Simulation summary

* ZnHgSeTe (P3m1): PBE (remark: without LO-TO splitting) highest optical phonon frequency at Γ 192 1/cm
* MoSTe (R3m), -2.4% biaxial strain in the (0001) plane, other dimensions held: optB88-vdW (remark: without LO-TO splitting) highest optical phonon frequency at Γ 408 1/cm
* InSc₂YN₄ (I4̄m2): PET-MAD-S 1.6 (machine-learned potential) (remark: without LO-TO splitting) highest optical phonon frequency at Γ 513 1/cm
* GaIn₅N₆ (Cm): GFN1-xTB (tight binding) (remark: without LO-TO splitting) highest optical phonon frequency at Γ 442 1/cm
* Zr₂HfSiO₈ (I4̄): SevenNet-0 (machine-learned potential) (remark: without LO-TO splitting) highest optical phonon frequency at Γ 792 1/cm
* rock-salt PbSe (Fm-3m), +2% biaxial strain in the (111) plane: PET-OMAD-S (machine-learned potential) (remark: without LO-TO splitting) highest optical phonon frequency at Γ 54 1/cm; vs observed: unstrained PbSe (Fm-3m): zone-centre TO phonon 44 cm⁻¹ (300 K)
* TaSi₃C₂Ge₂ (Cm): GFN1-xTB (tight binding) (remark: doubtful: it relaxed to a cell whose proportions differ from the given one's by over 8%; without LO-TO splitting) highest optical phonon frequency at Γ 838 1/cm
* L10 NiFe (P4/mmm), +2% (001) biaxial strain, out-of-plane dimension fixed: AM05 (remark: without LO-TO splitting) highest optical phonon frequency at Γ 289 1/cm
* Zr₃CN₂ (I4/mmm): MACE-MPA-0 (machine-learned potential) (remark: without LO-TO splitting) highest optical phonon frequency at Γ 518 1/cm
* Nb₂ZrHfO₈ (P422): SevenNet-l3i5 (machine-learned potential) (remark: without LO-TO splitting) highest optical phonon frequency at Γ 639 1/cm
* Ti2Ni2AlP (R3m): PET-OMat-S (machine-learned potential) (remark: without LO-TO splitting) highest optical phonon frequency at Γ 348 1/cm
* Sn₂CuAg₅ (Pmm2): PBE (remark: without LO-TO splitting) highest optical phonon frequency at Γ 153 1/cm